DFT results

We ran r2SCAN on HSE06 geometries on a Fe substitutional on Al (FeAl) in sapphire (aluminum oxide) (charge +1, spin 1, about C1 symmetry) and found that its total spin population on the Al atoms is 0.02 electrons, its total spin population on the Fe atoms is 1.84 electrons and its total spin population on the O atoms is 0.14 electrons. We ran HSE06 on a C substitutional on N (CN) in w-aluminum nitride (charge +1, spin 1, about C1 symmetry) and found that its total spin population on the Al atoms is 0.21 electrons, its total spin population on the C atoms is 1.24 electrons and its total spin population on the N atoms is 0.54 electrons. We ran HSE06 on the Al-S pair (AlSi–SSi) in diamond cubic silicon (charge 0, spin 1/2, about Cs symmetry) and found that its total spin population on the Al atoms is 0.01 electrons, its total spin population on the S atoms is 0.06 electrons and its total spin population on the Si atoms is 0.92 electrons. We ran r2SCAN on HSE06 geometries on an Al substitutional on Ti (AlTi) in anatase (titanium dioxide) (charge 0, spin 1/2, about Cs symmetry) (remark: a lower, rearranged state exists) and found that its total spin population on the Al atoms is -0.01 electrons, its total spin population on the O atoms is 1.06 electrons and its total spin population on the Ti atoms is -0.05 electrons. When the Al-vacancy pair (AlHf–VO) in HZO (HfZrO₄) (space group Pc) (polar orthorhombic phase, Hf and Zr in alternate (001) planes, charge 0, spin 1/2, on the O site with 2 Hf and 2 Zr at a mean 2.19 Å, about C1 symmetry) is calculated with HSE06, the total spin population on the Al atoms is 0.00 electrons, the total spin population on the Hf atoms is 0.28 electrons, the total spin population on the O atoms is 0.31 electrons and the total spin population on the Zr atoms is 0.41 electrons. We ran r2SCAN on HSE06 geometries on an Al substitutional on La (AlLa) in A-lanthana (charge +1, spin 1/2, about Cs symmetry) and found that its total spin population on the Al atoms is 0.00 electrons, its total spin population on the La atoms is -0.01 electrons and its total spin population on the O atoms is 1.01 electrons. When Al on Ga's site next to interstitial F in InGaZnO4 (space group P2/m) (Ga and Zn ordered in rows, charge +2, spin 3/2, about C1 symmetry) is calculated with HSE06, the total spin population on the Al atoms is -0.01 electrons, the total spin population on the F atoms is 0.03 electrons, the total spin population on the Ga atoms is -0.04 electrons, the total spin population on the In atoms is -0.01 electrons, the total spin population on the O atoms is 3.01 electrons and the total spin population on the Zn atoms is 0.03 electrons. We ran PBEsol on HSE06 geometries on the Al-C pair (AlSi–CSi) in α-quartz silica (charge +1, spin 1, about C1 symmetry) and found that its total spin population on the Al atoms is -0.01 electrons, its total spin population on the C atoms is 0.00 electrons, its total spin population on the O atoms is 2.03 electrons and its total spin population on the Si atoms is -0.02 electrons. We ran r2SCAN on HSE06 geometries on Al on Hf's site next to interstitial F in monoclinic HfO2 (space group P21/c) (charge -1, spin 1/2, about C1 symmetry) (remark: this charge is never the stable one) and found that its total spin population on the Al atoms is 0.00 electrons, its total spin population on the F atoms is 0.00 electrons, its total spin population on the Hf atoms is -0.03 electrons and its total spin population on the O atoms is 1.03 electrons. We ran HSE06 on Al on Ga's site next to interstitial N in wurtzite GaN (space group P63mc) (charge 0, spin 1/2, about C1 symmetry) and found that its total spin population on the Al atoms is 0.01 electrons, its total spin population on the Ga atoms is 0.06 electrons and its total spin population on the N atoms is 0.93 electrons. We ran DD-PBE0 on HSE06 geometries on the Al-O pair (Al_{Si}–Oᵢ) in β-silicon nitride (space group P6₃/m) (charge 0, spin 1/2, about C1 symmetry) and found that its total spin population on the Al atoms is 0.00 electrons, its total spin population on the N atoms is 0.52 electrons, its total spin population on the O atoms is 0.47 electrons and its total spin population on the Si atoms is 0.02 electrons.